DFT results

compound, space group, case, theory, result
copper indium gallium sulfide (Cu2InGaS4), #121, -, r²SCAN+D3(BJ)-ATM, V/N 19.6 Å^3/atom
lanthanum yttrium oxide (LaYO3), #156, -1.5% (0001) biaxial strain, r2SCAN meta-GGA, (0001) out-of-plane strain 1.732 %
Ni2Ga2Al intermetallic, #164, -0.5% (0001) biaxial strain, HSE06 hybrid DFT, wavenumber of the lowest-lying optical phonon at the Brillouin zone centre (negative if imaginary) 158.1 cm-1
GeZr2C3, #156, -, MACE-MPA-0 (machine-learned potential), wavenumber of the lowest-lying optical phonon at the Brillouin zone centre (negative if imaginary) 14.67 cm-1